gas-phase ligand exchange Ru(EtCp)(dmpd) + Al(CH3)3 → Ru(EtCp)(CH3) + Al(dmpd)(CH3)2, dmpd: 2,4-dimethylpentadienyl
functional: ωB97X-D3(BJ)
reacting Ru-C bond length in reactant 1: 2.13 Å
Ru-C Mayer BO (reacting bond, reactant 1): 2.96
Ru Hirshfeld charge (first reactant): 0.34 e
length of the aluminum–carbon bond that reacts in the second reactant: 1.96 Å
Mayer bond order (MBO) of the reactive Al–C bond in the second reactant: 1.05
aluminum partial charge in reactant 2 (Hirshfeld scheme): 0.59 e

β-N₄Si₃, P(N) defect, charge +1, spin 1/2, on the N site with 3 Si at a mean 1.73 Å, about C3h symmetry
functional: DD-PBE0 on HSE06 geometries
remark: this charge is never the stable one
total spin-up minus spin-down population of the N atoms: 0.33 electrons
total spin-up minus spin-down population of the P atoms: 0.64 electrons
total spin-up minus spin-down population of the Si atoms: 0.04 electrons

bare (110) face of tungsten, HfCl4 adsorbed on a full inhibitor layer of pyrrole (bound by pyrrole → C4H4N* + ½ H2; 4.7 per nm²), less one molecule per cell,, 1.48 nm² cell
functional: optB88-vdW//r²SCAN+rVV10
remark: not checked against measurements
energy change on adsorption of the intact molecule (negative if bound): -1.24 eV

Mo (Im-3m), step along [01-1] (that of faces tilted towards (111)) on the (211) surface, unreconstructed, one layer high, from the vicinal (322) surface with terraces 9.0 Å wide, mean over the Mo atoms with 12 neighbours within 3.25 Å
functional: PBEsol
z − z_bulk (z along the outward normal of the vicinal surface): 0.02 Å
average relative bond-length change Δd/d_bulk: -1.1 %
centroid of the occupied d-projected DOS with respect to E_F: -2.63 eV

polar orthorhombic (Pca21) ZrO2 with Gd on 3.12% of the cation sites, Sc on 3.12% of the cation sites and compensating vacancies on 1.56% of the O sites, stress-free, one quasi-random Zr30GdScO63 cell
functional: HSE06
remark: not checked against measurements
a lattice parameter: 5.271 Å
b-axis lattice parameter: 5.070 Å
c lattice parameter: 5.106 Å

combined attack of HF and H₃O⁺ on a Sn(OH)₂F-OSn(OH)₃ cluster representing SnO₂ with Sn–O bond rupture in aqueous medium, 3 further explicit waters, etchant at 1 mol/L, its parts already together, an alternative to the lowest path found, a path on which the metal first binds the new group
functional: ωB97M-V/C-PCM//B3LYP-D4
remark: this method missed its lab check; the vibrations don't confirm a saddle; the metal has fewer neighbors than in many solids, so may react far more easily than its film; the metal may hold too few waters; ωB97M-V's barriers on metals are below measured ones; forms with a further bridge, which can be much lower, were left out
activation free energy at 25 °C (largest rise from the reactants or any earlier minimum): 70.3 kJ/mol

RhF₄⁺ formation from gas-phase RhF₅ (e⁻ + RhF₅ → RhF₄⁺ + F + 2e⁻)
functional: ωB97M-V//ωB97X-D3(BJ)
remark: not checked against measurements; a ground state's spin is unsure
thermochemical onset at 0 K: 13.75 eV

gaseous SiMe3(iPr)⁺, doublet, cation of: isopropyltrimethylsilane
functional: ωB97X-D3(BJ)
Hirshfeld partial charge on silicon: 0.50 e
Hirshfeld partial charge on each Me ligand: 0.02 e
net Hirshfeld charge on the isopropyl fragment: 0.43 e
Hirshfeld atomic spin population of silicon: 0.18
Hirshfeld spin population on each methyl ligand: 0.03
Hirshfeld spin population on the isopropyl ligand: 0.71

zincblende AlAs (F4̄3m, #216), Se(As) defect, charge +1, no free-carrier scattering, 1e20 defects/cm³
functional: r²SCAN + T-matrix and Boltzmann transport
remark: this method missed its lab check on dopants that give free carriers; the defect's scattering is probably a little low; the change in the bonds probably reaches beyond the atoms calculated
avg. phonon-defect scattering rate (ΔIFC only, f = 0.5 THz): 0.00057 ns⁻¹
avg. phonon-defect scattering rate (ΔIFC only, f = 1 THz): 0.011 ns⁻¹
avg. phonon-defect scattering rate (ΔIFC only, f = 1.5 THz): 0.070 ns⁻¹
avg. phonon-defect scattering rate (ΔIFC only, f = 2 THz): 0.42 ns⁻¹
avg. phonon-defect scattering rate (ΔIFC only, f = 3 THz): 4.4 ns⁻¹
avg. phonon-defect scattering rate (ΔIFC only, f = 4 THz): 2.7 ns⁻¹

amorphous oxide with a metal composition of In:Ga:Zn = 1:1:2, Zn atom (bonded to 4 O at 1.92 to 2.00 Å), defect-free, quenched sample 5
functional: LAK on r²SCAN geometries
remark: such values missed their lab check; a learned potential made the glass
electric quadrupole interaction constant C_Q(⁶⁷Zn): 24.4 MHz

an N vacancy near the interface of SiO2 on Si3N4, 3.1 Å into the amorphous Si3N4 from interface 1, at a site bonded to 3 Si
functional: HSE06
remark: one site in one model
total spin magnetisation in charge state +2: 1 μB
d_min(Si–Si) across the vacancy, q = +2: 3.92 Å
largest Hirshfeld-projected spin on any one atom, an Si atom, charge state +2: 0.57 μB

vapor-phase elimination of atomic Cl from NbCl₅(NH₃) to give NbCl₄(NH₃)
functional: r²SCAN-D4//ωB97X-D3(BJ)
remark: not checked against measurements
bond dissociation energy (BDE) at 0 K: 3.21 eV

a-Al₂O₃ (7.2 OH/nm²), inhibitor layer of FC6H4NH2 (bound by FC6H4NH2 + OH* → C6H5NF* + H2O), 1.11 nm² cell
functional: HSE06-D3(BJ)//r²SCAN+rVV10
remark: r2SCAN+rVV10 missed its lab check on layers' densities and losses; one patch of a glass that a learned potential made; the full layer is unfavourable at 200 °C and 100 Pa; the slab has a lower form
reaction energy per added molecule from 2.7 to 3.6 per nm²: 0.15 eV
reaction energy per added molecule from 3.6 to 4.5 per nm²: 0.54 eV

TiCpCl3 adsorbed on Si-terminated C54-TiSi2(111)
functional: rev-vdW-DF2
remark: this method missed its lab check on binding energies
adsorption free energy in the harmonic approximation at 200 °C and 10 Pa: 0.71 eV
adsorption free energy in the harmonic approximation at 300 °C and 10 Pa: 0.97 eV
adsorption free energy in the harmonic approximation at 400 °C and 10 Pa: 1.23 eV

hcp Ru (P63/mmc), In migration by the vacancy mechanism, path: the lowest for long-range travel, on Ru's site, paired with a vacancy of Ru
functional: RPBE
remark: a rival form or path lies close; the same calculation in PBEsol missed its lab check
volume of migration, defined as +∂E_m/∂p: 2.9 Å³
slope of migration energy vs. tensile biaxial strain in the (001) plane: -88 meV/%
lower limit over orientations of the slope of hopping barrier versus tensile strain, uniaxial loading along [100]: -66 meV/%
max. dE_m/dε over orientations (uniaxial stress ∥ [100], tensile ε > 0): 15 meV/%

single Ga-for-Sc substitution 2.6 Å under the mixed Al–Sc termination of Al₃Sc(111)
functional: RPBE on rescaled rev-vdW-DF2 geometries
remark: the same calculation in rev-vdW-DF2 missed its lab check on pure metals
formation energy of substitutional Ga at the Sc site relative to GaH₃(g) − 3/2 H₂(g) and Sc(s): 0.93 eV
segregation energy relative to the equivalent site 4.9 Å below the surface (negative if this site is favored): -0.48 eV

gas-phase reaction AsH2(tBu) → As(tBu) + H2
functional: ωB97M(2)//PBE0-D3(BJ)
remark: not checked against measurements
ΔrH(298 K): 169.3 kJ/mol

an isolated pair of neutral Sc and Co atoms, lowest electronic state found, relative to the separate atoms
functional: scalar-relativistic MP2
remark: not checked against measurements
pair potential V(r) at r = 0.2 Å: 10570.4 eV
pair potential V(r) at r = 0.25 Å: 6490.1 eV
pair potential V(r) at r = 0.3 Å: 4155.0 eV
pair potential V(r) at r = 0.35 Å: 2788.3 eV
pair potential V(r) at r = 0.4 Å: 1960.0 eV
pair potential V(r) at r = 0.45 Å: 1430.1 eV

LaPd₂Sb₂ (P4/nmm, #129), r2SCAN structure
functional: PBEsol + Boltzmann transport with a constant mean free path
remark: not checked against measurements
three-axis average of the transverse orbital MR at a field-mean free path product of 100 T nm: 4.0 %
three-axis average of the transverse orbital MR at a field-mean free path product of 1000 T nm: 78 %
longitudinal orbital MR (three-axis average, field × mean free path = 100 T nm): 1.8 %
longitudinal orbital MR (three-axis average, field × mean free path = 1000 T nm): 21 %

the aqueous cleavage of the In-P bond of In(OH)2(H2O)-PH2 (a cluster model of InP) by HF, no further explicit waters, etchant at 1 mol/L, a path on which the metal first binds the new group
functional: ωB97M-V/SMD//B3LYP-D4
remark: this method missed its lab check; includes the metal's uptake of water; the metal may hold too few waters
electronic energy ΔE of the product complex referenced to the free reactants: -23.2 kJ/mol

a-InGaZnO₄ (cooling rate 270 K/ps), O atom (neighbours Ga at 1.98 Å (which has 6 O), Ga at 1.99 Å (4 O), In at 2.26 Å (5 O), In at 2.47 Å (5 O); 2.49 Å from the defect) at an O vacancy holding one H (charge -1; as H on metal; the missing O was bonded to 1 In, 1 Ga and 2 Zn; nearest metals Ga at 1.9 Å, In at 2.2 Å, Zn at 2.2 Å, Zn at 2.7 Å and Zn at 3.6 Å)
functional: r2SCAN
remark: such values missed their lab check; a learned potential made the glass; it may ionize in a larger cell; metals trap two of the electrons, and in HSE06 such forms are almost never as stable as charge +1
NQCC C_Q for ¹⁷O: 3.33 MHz
electric field gradient asymmetry parameter: 0.68

gas-phase reaction In(dmap) + H2O → In(OH) + Hdmap, dmap: 1-dimethylamino-2-propoxo
functional: ωB97M-V//PBE0-D3(BJ)
remark: not checked against measurements
ΔrH(298 K): 34.1 kJ/mol
reaction Gibbs free energy at 298 K and 1 bar: 27 kJ/mol
reaction Gibbs free energy at 500 K and 1 bar: 22 kJ/mol
reaction Gibbs free energy at 700 K and 1 bar: 17 kJ/mol

gas-phase reaction Si(CH3)2(N(CH3)2)2 + cyclo[CH2SiH2CH2SiH2] → Si(CH3)2(N(CH3)2)(CH2SiH2CH2SiH2N(CH3)2), second reactant: a molecular model of a carbosilane ring of two Si; surface modeled: a low-k organosilicate
functional: ωB97M-V//ωB97X-D3(BJ)
remark: not checked against measurements
enthalpy of the singlet transition state relative to the separated reactants at 298 K: 142.3 kJ/mol

fluorinated silicate glass (SiOF) containing 7 at.% F (Si₃₆F₈O₆₈ cell), reaction Si-O + NH3 → Si-NH2 + H-O of one molecule with one Si-O bond, lowest found in a search over such bonds
functional: PBE0-D3(BJ) on r²SCAN+rVV10 geometries
remark: the same calculation in r2SCAN+rVV10 missed its lab check on reaction energies; the glass is a bond-switching model
ΔE_r with respect to the isolated gas molecule and the empty glass host (exothermic if < 0): -0.05 eV